Simulation summary

With r2SCAN+rVV10, we obtain for a parallel bilayer of boron phosphide on WS2 with its upper layer shifted 7/12 of the cell's long diagonal from AbA Ab stacking (sites lettered from the bottom, anions in capitals, strained to a common lattice, AbA Bc is at 1/3) (remark: not checked against measurements) an energy relative to AbA Bc stacking of 33.82 meV per unit cell, an interlayer spacing between the facing atomic planes of 3.624 Å and an electrostatic potential step (vacuum above minus below) of 119.1 mV.
With HSE06-D3(BJ) on r2SCAN+rVV10 geometries, we obtain for a parallel bilayer of boron phosphide on MoS2 midway between AbA Bc and AbA Ca stacking (sites lettered from the bottom, anions in capitals, strained to a common lattice) (remark: not checked against measurements; sensitive to the layer spacing, which this method didn't relax) an energy relative to AbA Bc stacking of 34.18 meV per unit cell.